First-principles data

Crystal  Case  Functional  Remark  Result
adsorbed (CH3)3CN on Mo(110) with preadsorbed O at 10.7 atoms/nm²  A = 1.12 nm²  optB88-vdW//rev-vdW-DF2  the same calculation in rev-vdW-DF2 missed its lab check on clean surfaces; the layer has a lower arrangement that the search missed  energy of formation from CH4(g), NH3(g) and H2(g) 0.68 eV; E_ads − E_ads(clean surface), positive if weaker 0.10 eV
SiClN(CH3)2 adsorbed on Si-terminated IrSi(011) (axes b < a < c)  -  optB88-vdW//rev-vdW-DF2  the same calculation in rev-vdW-DF2 missed its lab check  formation energy referenced to gas-phase CH4, NH3, SiH4, HCl and H2 -1.83 eV
Cl on O's site in amorphous In2O3  at an O site originally bonded to In at 2.09 Å, In at 2.14 Å, In at 2.21 Å, In at 2.27 Å, Fermi level at the conduction band minimum, against ½Cl2 and ½O2  DD-PBE0  a learned potential made the glass; not checked against measurements; one site in one model; includes a lasting rearrangement of the glass  formation energy of the defect in the -1 charge state 3.23 eV
atomic H adsorbed on Al-terminated RuAl(100) precovered with 1.9 tmm per nm²  1.07 nm² cell, tmm: trimethylenemethane  optB88-vdW//rev-vdW-DF2  the same calculation in rev-vdW-DF2 missed its lab check on clean surfaces  energy of formation from H2(g) -0.24 eV; E_ads − E_ads(clean surface), positive if weaker 0.00 eV
near-interface Si_C in SiO2/4H-SiC (polar faces)  3.0 Å into the 4H-SiC from interface 2, the C face, (000-1), of 4H-SiC against SiO2, at a site bonded to 4 Si, Fermi level at the VBM of 4H-SiC, against Si and graphite  HSE06  one site in one model; not checked against measurements  formation energy, charge state +1 2.89 eV; formation energy, charge state 0 3.21 eV; formation energy, charge state -1 6.80 eV; formation energy, charge state -2 9.81 eV
AlH2(N(CH3)3)* on Ir(111)  -  optB88-vdW//rev-vdW-DF2  the same calculation in rev-vdW-DF2 missed its lab check  formation energy relative to Al(s), CH4(g), NH3(g) and H2(g) -1.51 eV
Al(CH3)3Cl adsorbed on Rh(111)  -  RPBE//rev-vdW-DF2  the same calculation in rev-vdW-DF2 missed its lab check; a pose with a barely broken bond is lower; some starts fell apart, so it may be short-lived  formation energy relative to Al(s), CH4(g), HCl(g) and H2(g) 1.29 eV
interstitial Cl in a-InGaZnO4 at a reduced density of 4.75 g/cm³  position occupied in the -1 charge state by chloride, with Zn–Cl bond distances of 2.36 and 2.37 Å, ε_F at the CBM, Cl chemical potential taken from ½Cl2  HSE06  a learned potential made the glass; not checked against measurements; one site in one model  formation energy of the defect in the -1 charge state -1.56 eV
SiCl2N(C(CH3)(NCH(CH3)2))(CH(CH3)2) adsorbed on Co/Si-terminated CoSi2(110)  -  rev-vdW-DF2  this method missed its lab check  formation energy referenced to gas-phase CH4, NH3, SiH4, HCl and H2 3.05 eV
Mo(OH)Cl4 on Si-terminated hexagonal MoSi2(10-11)  -  optB88-vdW//rev-vdW-DF2  the same calculation in rev-vdW-DF2 missed its lab check; the surface itself rearranges  formation energy relative to Mo(s), HCl(g), H2O(g) and H2(g) -4.37 eV
adsorbed CH3CNCH3 on the Si-terminated (011) surface of MnP-type RhSi (axis convention b < a < c)  -  r2SCAN+rVV10//rev-vdW-DF2  the same calculation in rev-vdW-DF2 missed its lab check  energy of formation from CH4(g), NH3(g) and H2(g) 2.47 eV
SiHN(C(CH3)(NCH(CH3)2))(CH(CH3)2)/CoSi(100) (Co/Si-terminated)  -  optB88-vdW//rev-vdW-DF2  the same calculation in rev-vdW-DF2 missed its lab check  formation energy (gas-phase reference states: CH4, NH3, SiH4, H2) 4.36 eV
F-doped amorphous In-Zn-O (one F_O, In:Zn = 5:1)  at an O site with original In–O bond lengths of 2.06, 2.13 and 2.24 Å, E_F at the CBM, referenced to ½F2 and ½O2  r²SCAN  a learned potential made the glass; not checked against measurements; one site in one model; in a larger cell the conduction band may take its electrons  formation energy of the defect in the -1 charge state 1.61 eV
adsorbed CHC on Ru(0001) with preadsorbed O at 3.9 atoms/nm²  A = 1.02 nm²  rev-vdW-DF2  this method missed its lab check on clean surfaces  formation energy (reference species: CH4(g), H2(g)) 2.49 eV; E_ads − E_ads(clean surface), positive if weaker 0.65 eV
Mo/N-terminated β-Mo2N(001) with adsorbed Mo(HI)(NH)I  -  RPBE//rev-vdW-DF2  the same calculation in rev-vdW-DF2 missed its lab check; the program warned about an electronic state; some starts fell apart, so it may be short-lived  formation energy relative to Mo(s), HI(g), NH3(g) and H2(g) -0.93 eV
Al(acac)Cl adsorbed on Al/Ni-terminated NiAl(110)  acac: acetylacetonate  RPBE//rev-vdW-DF2  the same calculation in rev-vdW-DF2 missed its lab check  formation energy w.r.t. Al(s) + CH4(g) + H2O(g) + HCl(g) + H2(g) 3.15 eV
+2 charge state of the peroxide created when holes self-trap in amorphous 1:3:6 In-Ga-Zn oxide  within a few angstroms of a valence-band-edge oxygen atom, originally with zinc neighbors at 1.83, 1.84 and 1.89 Å, Fermi energy at the conduction band edge, with respect to the perfect film  HISS  a learned potential made the glass; not checked against measurements, and a related check on crystals missed; one site in one model  formation energy of the defect in the +2 charge state 5.53 eV
CHC(C)C adsorbed on the Ni (111) facet  -  optB88-vdW//rev-vdW-DF2  the same calculation in rev-vdW-DF2 missed its lab check  formation energy (reference species: CH4(g), H2(g)) 6.86 eV
surface species AlH(pentane-2,4-dionato) on aluminum/scandium-terminated Al3Sc(111)  acac: acetylacetonate  optB88-vdW//rev-vdW-DF2  the same calculation in rev-vdW-DF2 missed its lab check  formation energy relative to Al(s), CH4(g), H2O(g) and H2(g) 2.29 eV
O vacancy near the a-Al2O3/c-In2O3(001) (bixbyite) interface  5.2 Å into the amorphous Al2O3 from interface 1, at a site bonded to 3 Al, Fermi level at the VBM of bixbyite In2O3, against O2 molecules  HISS  one site in one model; a nearby site is lower; a lower state of another sort isn't counted; not converged with the cell's size; a lower structure may be missing; not checked against measurements  formation energy, charge state +2 -0.48 eV
oxygen vacancy near the interface of silicon (001) with HfO2  5.2 Å into the amorphous HfO2 from interface 2, the lower (001) face of Si against HfO2, at a site bonded to 3 Hf, Fermi level at the VBM of Si, against O2 molecules  HSE06  one site in one model; the defect moves or rebonds away from this site; a nearby site is lower; a lower structure may be missing; not checked against measurements  formation energy, charge state +2 3.08 eV
N on O's site in amorphous In-Ga-Zn oxide (In:Ga:Zn = 2:2:1)  at an O site originally bonded to Ga at 1.86 Å, In at 2.09 Å, In at 2.23 Å, Fermi level at the conduction band minimum, against ½N2 and ½O2  HSE06  a learned potential made the glass; not checked against measurements, and a related check on crystals missed; one site in one model  formation energy of the defect in the -1 charge state 3.73 eV
TiF* on TiSi2(131) (C54 phase, Si/Ti termination, cell with a < b < c)  -  rev-vdW-DF2  this method missed its lab check  formation energy w.r.t. Ti(s) + HF(g) + H2(g) -2.23 eV
PF2 on the Al/Ir-terminated (110) surface of IrAl  -  RPBE//rev-vdW-DF2  the same calculation in rev-vdW-DF2 missed its lab check  energy of formation from HF(g), PH3(g) and H2(g) -2.13 eV